First-principles data

| compound | case | theory | remark | result |
|---|---|---|---|---|
| polar orthorhombic (Pca21) ZrO2 with Ga on 3.12% of the cation sites and F on 1.56% of the anion sites | stress-free, one quasi-random Zr31GaO63F cell, single domain, axis 1 the long one and 3 along the polarization as counted from fluorite | r²SCAN+rVV10 | not checked against measurements | elastic stiffness coefficient c11 (Voigt notation) 354 GPa; elastic stiffness coefficient c22 (Voigt notation) 378 GPa; elastic stiffness coefficient c33 (Voigt notation) 377 GPa; elastic stiffness coefficient c23 (Voigt notation) 125 GPa; elastic stiffness coefficient c13 (Voigt notation) 104 GPa; elastic stiffness coefficient c12 (Voigt notation) 134 GPa |
| polar orthorhombic (Pca21) ZrO2 with Y on 6.25% of the cation sites, Ge on 3.12% of the cation sites and compensating vacancies on 1.56% of the O sites | stress-free, one quasi-random Zr29Y2GeO63 cell, single domain, axis 1 the long one and 3 along the polarization as counted from fluorite | LDA | not checked against measurements | elastic stiffness coefficient c11 (Voigt notation) 344 GPa; elastic stiffness coefficient c22 (Voigt notation) 389 GPa; elastic stiffness coefficient c33 (Voigt notation) 378 GPa; elastic stiffness coefficient c23 (Voigt notation) 134 GPa; elastic stiffness coefficient c13 (Voigt notation) 118 GPa; elastic stiffness coefficient c12 (Voigt notation) 149 GPa |
| wurtzite GaN with Sc on 33.3% of the cation sites, with the dopants filling whole columns along c | stress-free, Ga32Sc16N48 cell, single domain | PBEsol | not checked against measurements | elastic stiffness coefficient c11 (Voigt notation) 275 GPa; elastic stiffness coefficient c12 (Voigt notation) 136 GPa; elastic stiffness coefficient c13 (Voigt notation) 118 GPa; elastic stiffness coefficient c33 (Voigt notation) 239 GPa; elastic stiffness coefficient c44 (Voigt notation) 72 GPa |
| titanium-doped HfO2 in the polar Pca2_1 phase, Ti on 12.5% of cation sites | (001) film at 0% biaxial strain, one quasi-random Hf28Ti4O64 cell, single domain, axis 1 the long one and 3 along the polarization as counted from fluorite | LDA | not checked against measurements | elastic stiffness coefficient c11 (Voigt notation) 400 GPa; elastic stiffness coefficient c22 (Voigt notation) 412 GPa; elastic stiffness coefficient c33 (Voigt notation) 396 GPa; elastic stiffness coefficient c23 (Voigt notation) 134 GPa; elastic stiffness coefficient c13 (Voigt notation) 118 GPa; elastic stiffness coefficient c12 (Voigt notation) 157 GPa |